Computed values

Within transition-state theory on optB88-vdW//r2SCAN+rVV10 (no better than guessing on published processes), the initial uptake of MoF6 with no inhibitor on bare Ru(0001) surface versus an amorphous Si3N4 surface with 4.3 NH2 per nm² and 4.3 NH per nm² (precursor pressure at the surface 10 Pa) (remark: r2SCAN+rVV10 missed its lab check on sticking probabilities; first steps on ideal surfaces, not a film's selectivity; one patch of a glass that a learned potential made; the slab has a lower form; this approach missed its lab check on selectivity) is found to have a base-10 logarithm of the uptake rate on Ru(0001) relative to Si3N4 at 250 °C of 0.5.